DFT results

Compound  Case  Functional  Remark  Fermi-referenced Zr 3d binding energy of the solid minus the vacuum-referenced value for ZrF4 gas [eV]
orthorhombic Hf0.5Zr0.5O2 sandwiched between two TiN(111) electrodes with 5.6 extra O/nm²  Zr atom (bonded to 8 O at 2.01 to 2.44 Å; bonded to the added O; 2.8 Å into the orthorhombic Hf0.5Zr0.5O2 from the electrode's outer plane that the polarization points away from) at interstitial O (1.5 Å into the orthorhombic Hf0.5Zr0.5O2 from the electrode's outer plane that the polarization points away from) in a stack  r2SCAN ΔSCF  atoms' shifts narrowly missed their lab check; one small model of the interface; the oxide has a head-to-head domain wall; includes a wider rearrangement of the stack; atoms move off their sites; a final state screened by an electron from the metal, up to 1 eV under the poorly screened one; the oxide's binding energies are probably too high  -9.23